DFT results

Task: estimate the optB88-vdW//rev-vdW-DF2 result for the elementary step CH$_{3}$OH* → CH$_{3}$* + OH* on the Ru(0001) surface precovered by para-cymene (0.6 per nm²) (1.59 nm² cell, cymene: p-cymene) (remark: the same calculation in rev-vdW-DF2 missed its lab check on clean surfaces' barriers; the clean surface's cell may differ in width).
Answer: energy of the transition state less that on the clean surface, both relative to the gas 0.14 eV

Q: What does rev-vdW-DF2 give for the bond-breaking step Ir(CH$_{2}$CHCH$_{2}$)$_{3}$* → Ir(CH$_{2}$CHCH$_{2}$)$_{2}$(CH$_{2}$CHCH)* + hydrogen adatom on iridium (111) with a preadsorbed CO density of 5.6 nm⁻² (periodic surface cell of 1.61 square nanometres) (remark: this method missed its lab check on clean surfaces' barriers; the barrier may be too high, as the path starts above the reactants' lowest state; the clean surface was searched harder than the layer; it binds differently on the clean surface)?
A: The energy of the transition state less that on the clean surface, both relative to the gas is 0.67 eV.

Task: estimate the r2SCAN+rVV10//rev-vdW-DF2 result for the reaction Rh(CH2CHCHCH2)(Cp)* + O* → Rh(Cp)* + CH2CHCHCH2O* on Rh(211) precovered with 7.9 O per nm² (periodic surface cell of 1.78 square nanometres) (remark: the same calculation in rev-vdW-DF2 missed its lab check on clean surfaces' barriers; the layer rearranges into a higher form than its reference, and a lower one may exist; the clean surface's value is doubtful; the slab's lower magnetic state isn't used; the clean surface's cell may differ in width).
Answer: energy of the transition state less that on the clean surface, both relative to the gas 3.21 eV

Q: What does r2SCAN+rVV10//rev-vdW-DF2 give for the reaction HCOOH* → HCOO* + H* on Mo(110) precovered with 1.7 (CH3)3CN per nm² (1.75 nm² cell) (remark: the same calculation in rev-vdW-DF2 missed its lab check on clean surfaces' barriers; the clean surface's cell may differ in width; further bonds break past the saddle)?
A: The energy of the transition state less that on the clean surface, both relative to the gas is -0.22 eV.